Simulation summary

## O-site F dopant in amorphous InGaZnO (In/Ga/Zn = 3/2/1)
DD-PBE0 results
remark: a learned potential made the glass; not checked against measurements; a lower hop is often missed; one hop doesn't show how mobile it is
SD of the lowest hop barrier over sites, F hopping at charge +1: 0.52 eV

## In_Hf near the a-HfO<sub>2</sub>/a-In<sub>2</sub>O<sub>3</sub> interface, interface 1, 5.4 Å into amorphous HfO<sub>2</sub>, O coordination 7, Fermi energy at the top of the a-In<sub>2</sub>O<sub>3</sub> valence band, referenced to tetragonal In and hcp Hf
r2SCAN results
remark: one site in one model; includes a wider rearrangement of the stack; not checked against measurements
formation energy of the +1 charge state: 7.38 eV

## Sr,Ta-codoped polar orthorhombic ZrO<sub>2</sub> (Pca2₁) with 6.25% Sr and 12.5% Ta on the cation sites, no applied stress, random alloy modelled by one Zr<sub>26</sub>Ta<sub>4</sub>Sr<sub>2</sub>O<sub>64</sub> SQS, single-domain, axis convention: 1 the longest axis, 3 parallel to P on the fluorite-referenced branch
r2SCAN results
remark: not checked against measurements
piezoelectric modulus e<sub>33</sub>: -1.47 C m⁻²
piezoelectric modulus e<sub>31</sub>: -2.84 C m⁻²
piezoelectric modulus e<sub>32</sub>: -2.32 C m⁻²
piezoelectric modulus e<sub>15</sub>: -0.28 C m⁻²
piezoelectric modulus e<sub>24</sub>: 0.95 C m⁻²

## o-ZrO<sub>2</sub> (Pca2₁, polar), (011) film, ε<sub>biax</sub> = -1%, homogeneous ferroelectric switching, oxygen-crossing path, Pbcm intermediate structure
HSE06 on r2SCAN+rVV10 geometries results
remark: not checked against measurements
polarization reversal barrier: 162.4 meV per formula unit

## AlH(N(CH<sub>3</sub>)<sub>2</sub>)2 adsorbed on NiAl(100) terminated by aluminum
detailed balance with unit sticking on optB88-vdW//rev-vdW-DF2 results
remark: the same calculation in rev-vdW-DF2 missed its lab check on binding energies
common logarithm of the desorption rate coefficient k<sub>des</sub> in s⁻¹ at 200 °C: -17.0
common logarithm of the desorption rate coefficient k<sub>des</sub> in s⁻¹ at 300 °C: -10.6
common logarithm of the desorption rate coefficient k<sub>des</sub> in s⁻¹ at 400 °C: -6.1

## amorphous indium zinc oxide with an atomic In:Zn ratio of 1:5, In atom (bonded to 4 O; to 5 O without the defect; 2.63 Å from the defect) at an O vacancy (charge 0; the missing O was bonded to 1 In and 3 Zn; nearest metals Zn at 1.3 Å, Zn at 1.5 Å, Zn at 2.1 Å, In at 2.6 Å and In at 3.4 Å)
r2SCAN results
remark: not checked against measurements; a learned potential made the glass; includes a lasting rearrangement of the glass; with the core hole its sign may differ
initial-state contribution to the In 1s binding energy shift from the average over In atoms in the defect-free film: 0.63 eV
In 1s binding energy shift without final-state effects, relative to the same atom in the absence of the defect: 0.42 eV

## a 2-atom Pt cluster on Si(100)-(2×1), with one H on each dimer atom, lowest form found, including any reaction with the surface
r2SCAN+rVV10 results
remark: this method missed its lab check; an atom lies within the surface; the lowest form lies wholly beneath the top layer; it reacts with the surface, and a lower structure may well be missing
E<sub>b</sub>/n relative to isolated adatoms (positive = attractive): 0.07 eV
energy per atom relative to the bulk metal: 0.64 eV

## InGaZnO4 (space group P2/m), W on In's site next to Zn on Ga's site, with its cations ordered, on the In site with 6 O neighbours at a mean 2.19 Å, net spin 0 μB at charge +2 and 1 μB at charge +1
r2SCAN results
mass-weighted structural difference ΔQ = (Σ m<sub>i</sub> ΔR_i²)^½ between charge states +2 and +1: 7.43 amu^½ Å
maximum ionic displacement between the +2 and +1 charge states: 0.54 angstrom

## wurtzite-type Al<sub>0.86</sub>Sc<sub>0.14</sub>N(0001) capacitor with V-terminated VN(111) electrodes at zero bias, monodomain film with 8 cation planes and abrupt contacts, minority cation ordered in zigzag chains, mismatch taken up by straining the rocksalt VN, contact at the tail end of P
r2SCAN+rVV10 results
remark: not checked against measurements
2D density of N(film)···V(electrode) close contacts: 19.7 per nm²
shortest distance from a film nitrogen atom to an electrode vanadium atom: 2.07 angstrom
avg. contact length, film N to electrode V: 2.21 angstrom
2D density of Al(film)···V(electrode) close contacts: 21.4 per nm²
shortest distance from a film aluminum atom to an electrode vanadium atom: 2.54 angstrom
avg. contact length, film Al to electrode V: 2.87 angstrom

## Ir (space group Fm-3m, no. 225), random substitution of iridium by platinum, 5.8 defects per 100 lattice sites
PBEsol results
mass per unit volume: 22.6 g cm⁻³
volume change relative to the perfect crystal with the same number of lattice sites (uncertainty at least 0.5 percentage points): 0.4 %

## RuTi (space group Pm-3m), Hf migration by the vacancy mechanism, starting from Hf on Ru's site and a vacancy of Ru, whose lowest pair has Hf moved to Ti's site, rich limits set by the pure elements or spontaneous vacancies, ignoring other compounds
optB86b-vdW on r2SCAN geometries results
remark: the same calculation in r2SCAN missed its lab check; a structure wasn't relaxed in its final electronic state; may not be converged with the cell's size; an upper bound; diffusion in real samples may be far faster
Q with thermal equilibrium vacancies (Ru-rich limit): 6.30 eV
Q with thermal equilibrium vacancies (Ti-rich limit): 4.77 eV

## clean MgO(100) after replacing O with 2 F at 2.8 nm⁻², recoil ejection of Mg from the surface, 16.22 eV Mg recoil perpendicular to and away from the surface, outermost site, 4 Mg–F surface bonds, cell area 1.41 nm², 0 K, one run
r2SCAN molecular dynamics results
Mg restoring force (t = 46.64 fs): 1.63 eV/Å
Mg restoring force (t = 56.58 fs): 1.24 eV/Å